formula	symmetry	theory	remark	result
WOF₂	C2/m	r2SCAN+rVV10	-	D_calc 8.10 g cm⁻³; energy above the convex hull of competing phases 157 meV atom⁻¹; energy of cohesion 5.61 eV per atom; electronic density of states at the Fermi level N(EF) 0.24 per eV per atom
Ti₅Si₃C	P6₃/mcm	PBEsol, at 300 K with vibrations	-	vibrationally corrected PBEsol equilibrium volume at room temperature 13.62 Å3/atom
Na2AgVSe4	Pc	r2SCAN+rVV10	-	net spin moment 0.00 μB per atom
monazite-type terbium phosphate	-	r2SCAN	4f moments left out	net spin moment 0.00 μB per atom
Ti₂Ba₂SiO₈	Pc	PBE0	-	calculated smallest valence-to-conduction band separation at the same k-point 6.37 eV; D_calc 4.27 g cm⁻³
BeAc₂O₄	P2₁/c	r2SCAN	-	high-frequency dielectric constant 4.30; lowest optical phonon frequency at Γ 52 cm⁻¹; maximum phonon frequency ω_max at Γ (with NAC) 845 cm⁻¹; mean polar phonon frequency 91 cm⁻¹
CdNb₂Ti	Cmm2	r2SCAN+rVV10	-	mean atomic volume 18.1 Å3/atom
AlLiCs₂F₆	Fm3̄m	r2SCAN	-	mean atomic volume 15.3 Å3/atom